[transition-state theory on r²SCAN+rVV10 (no better than guessing on published processes)] bare Ru(0001) versus methylated amorphous SiO2 (a model of SiOCH), with 2.8 Si-CH3 and 1.4 OH per nm², initial uptake of tricarbonyl(trimethylenemethane)ruthenium after the inhibitor benzaldehyde (100 Pa; a layer with a one-molecule gap in each cell wherever it stays), precursor at 10 Pa (remark: this method missed its lab check on sticking probabilities; first steps on ideal surfaces, not a film's selectivity; one patch of a glass that a learned potential made; the slab may have a lower form; this approach missed its lab check on selectivity; uptake on Ru(0001) may be too high; uptake on SiOCH is rough): decadic logarithm of the uptake rate ratio r(Ru(0001))/r(SiOCH) at 150 °C = 10.1